Computed values

Mn₃Sn₂ [Pnma] (-2.25% biaxial strain in the (001) plane, other dimensions held) was studied in HSE12 (remark: doubtful), where its strain energy E_s equals 10.24 meV atom⁻¹ and its ⟨σ_∥⟩ (tension positive) equals -3.533 GPa.
ScPd₂Ga₄ [R3̄m] (+1% uniaxial strain along [11-20]) was studied in PET-OMAD-S (machine-learned potential), where its strain energy E_s equals 0.455 meV atom⁻¹ and its σ_uniaxial (tensile > 0) equals 0.933 GPa.
α-Ti (-0.5% biaxial strain in the (11-20) plane) was studied in GFN1-xTB (tight binding), where its strain energy E_s equals 0.121 meV atom⁻¹ and its ⟨σ_∥⟩ (tension positive) equals -1.198 GPa.
In₃GaSe₃S [Cm] (+2% biaxial strain in the (100) plane) was studied in rev-vdW-DF2, where its strain energy E_s equals 5.196 meV atom⁻¹ and its ⟨σ_∥⟩ (tension positive) equals 1.463 GPa.